zinc-blende InP [F-43m], Pt on In's site, charge -1 by HSE06 (remark: rough, as its electronic state depends on the k-points; the force constants are rough) => on-site force constant of Pt along the softest direction 5.7 eV/Å², on-site IFC of Pt (intermediate axis) 12.0 eV/Å², maximum principal value of the onsite force-constant tensor Φii of the platinum atom 12.0 eV/Å²
the gas-phase dissociative ionization e⁻ + Rh(Me-amd)(cod) → Rh(cod)⁺ + Me-amd + 2 e⁻, Me-amd: N,N'-dimethylacetamidinato, cod: 1,5-cyclooctadiene by B2GP-PLYP-D3(BJ)//ωB97X-D3(BJ) (remark: not checked against measurements) => reaction threshold energy from thermochemistry at 0 K 10.09 eV
In⁻ formation from gaseous In(OAc) by electron attachment with loss of neutral OAc by CCSD(T)//ωB97X-D3(BJ) (remark: not checked against measurements; an atom's spin-orbit lowering may be too small) => reaction threshold energy from thermochemistry at 0 K 4.14 eV
Hf₂Al [I4/mcm], cell and coordinates from the r²SCAN meta-GGA by LAK + Boltzmann transport with a constant mean free path (remark: not checked against measurements) => three-axis-averaged transverse orbital Δρ/ρ(0) at Bℓ = 100 T nm (ℓ the mean free path) 1.9 %, three-axis-averaged transverse orbital Δρ/ρ(0) at Bℓ = 1000 T nm (ℓ the mean free path) 39 %, relative resistivity change from orbital motion in a longitudinal magnetic field, averaged over three axes at Bℓ = 100 T nm 1.1 %, relative resistivity change from orbital motion in a longitudinal magnetic field, averaged over three axes at Bℓ = 1000 T nm 18 %
fcc Ir(111)–C2/m CuAl(010) contact, stack order bottom → top, 21:2 coincidence-lattice match, strained by at most 1.6%, twist angle 3° between consecutive crystals' close-packed rows by PBEsol + Landauer transport (remark: the same calculation in r2SCAN missed its lab check on sharp joins of pure metals; an idealized interface) => resistance-area product 1.35 fΩ m², mean electron reflectivity seen from the lower Ir 78.1 %, averaged electron reflection probability from the overlying CuAl side 34.8 %, area-normalized Landauer conductance 0.4191 ×10¹⁵ S/m²
yttrium-doped wurtzite Al₀.₆₇Sc₀.₃₃N (16.7% of cation sites), (0001) film, biaxial strain ε = +2%, one Al₂₄Sc₁₆Y₈N₄₈ quasirandom cell, no domain walls by PBEsol (remark: not checked against measurements) => piezoelectric stress coefficient e33 3.99 C/m2, piezoelectric stress coefficient e31 -0.84 C/m2, piezoelectric stress coefficient e15 -0.12 C/m2, effective piezoelectric stress coefficient e31,f of a clamped film -4.77 C/m2
slab model of the tetragonal ZrO₂ (110) surface (P42/nmc, free-standing, 6 cation layers), hkl in the 3.6 × 3.6 × 5.2 Å cell setting, 3 H₂O/26 Å² adsorbed on each face by r2SCAN+rVV10 (remark: not checked against measurements) => mean cation–OH bond distance for 2-fold coordinated OH at the surface 2.22 angstrom, average q_Bader of surface OH bound to 2 cations -0.68 e, ⟨q_Bader⟩ of surface H₂O not bound to cations -0.01 e
native oxide of Co metal (wurtzite CoO(0001) model, 5.7 bridging OH groups per nm²), inhibitor layer of (dimethylamino)trimethylsilane (bound by SiMe3(NMe2) + H* → SiC3H9* + C2H7N), 1.40 nm² supercell, coverage of 0.7 molecules/nm² by r2SCAN+rVV10 (remark: this layer may not form) => fractional surface coverage by the molecules' van der Waals spheres 0.23, maximum opening diameter 7.4 angstrom, mean height of the topmost atoms of the molecules above the surface 3.6 angstrom